With HSE06, we obtain for a neutral Al interstitial in Sr2Zn3Al4Si in P-4m2 (30-atom cell, from the pure elements) (remark: doubtful: it includes the strain energy of another functional's geometry) a ΔE_f of 3.40 eV.